{"compound": "cleavage of the Si–O bond by HF in water for the Si(OSiH3)F2-OSiH3 cluster model of SiO2", "system": "associative attack at 1 molar etchant, with 2 more water molecules included explicitly", "method": "LC-ωPBE-D3(BJ)/SMD//B3LYP-D4", "remark": "this method missed its lab check; the change with temperature is unreliable; rough, as its top isn't a saddle", "log10(k_Eyring/s⁻¹) per bond at 80 °C with 1 mol/L etchant": 4.2}
{"compound": "isolated neutral Os–Os diatomic system", "system": "lowest-lying state found, rV(r)/(Z_1Z_2) in atomic units", "method": "scalar-relativistic r²SCAN", "remark": "not checked against measurements; lacks spin-orbit coupling, which matters here", "screening function φ(1.1 Å)": 0.00231, "screening function φ(1.2 Å)": 0.00150, "screening function φ(1.3 Å)": 0.000949, "screening function φ(1.4 Å)": 0.000572, "screening function φ(1.5 Å)": 0.000318, "screening function φ(1.6 Å)": 0.000149}
{"compound": "amorphous In-Ga-Zn oxide (In:Ga:Zn = 2:2:1)", "system": "O atom (neighbours Zn at 1.89 Å (which has 4 O), In at 2.05 Å (6 O), In at 2.12 Å (6 O)), defect-free, quenched sample 3, 1 eV broadening, energy scale calibrated to ZnO's measured peak", "method": "r²SCAN with half a core hole", "remark": "such values missed their lab check; a learned potential made the glass", "O K-edge absorption onset at a cross section of 0.25 Mb [eV]": 531.50, "normalized first moment of the O K-edge XAS spectrum over 528–548 eV [eV]": 538.74, "E_peak (O K-edge XAS, peak 1 of 3) [eV]": 533.1, "O K-edge XAS peak position (peak 2 of 3) [eV]": 539.7, "photon energy at the 3rd of 3 O K-edge absorption maxima [eV]": 543.0}
{"compound": "amorphous 1:1:2 indium-gallium-zinc oxide", "system": "Zn atom (bonded to 4 O at 1.95 to 2.12 Å), undefected host, quenched structure no. 4", "method": "r²SCAN with semicore states", "remark": "such values missed their lab check; a learned potential made the glass", "⁶⁷Zn NQCC (C_Q) [MHz]": 19.8}
{"compound": "Al(C2H5)Br_ads → Al(C2H5)_ads + Br_ads on aluminum-terminated Al3Ta(110)", "method": "RPBE//rev-vdW-DF2", "remark": "this method puts whole depositions too far uphill", "surface reaction energy ΔE, each adsorbate in its own cell [eV]": 0.30}
{"compound": "the gas-phase dissociative ionization e⁻ + P2 → P⁺ + P + 2 e⁻", "system": "parent molecule: diphosphorus", "method": "CCSD(T)//ωB97X-D3(BJ)", "remark": "not checked against measurements", "thermodynamic threshold energy at 0 K [eV]": 15.32}
{"compound": "gas-phase dissociative electron attachment e⁻ + Ru(chd) → Ru⁻ + chd", "system": "chd: 1,3-cyclohexadiene", "method": "r²SCAN-D4//ωB97X-D3(BJ)", "remark": "not checked against measurements; an atom's spin-orbit lowering may be too small", "thermodynamic threshold energy at 0 K [eV]": 1.61}
{"compound": "aqueous-phase [In(NH2OH)(H2O)5]3+", "system": "octahedral, singlet, ligand bound by 1 O on N, protonated at amine N; ligand, in any protonation state: hydroxylamine", "method": "ωB97M-V/SMD//B3LYP-D4 with no outer waters", "E_HOMO [eV]": -11.389, "LUMO level (possibly a diffuse orbital) [eV]": -0.187, "Gibbs energy of solvation in a continuum solvent [kJ/mol]": -1912.0, "electric dipole moment μ (centre-of-mass origin) [D]": 9.99}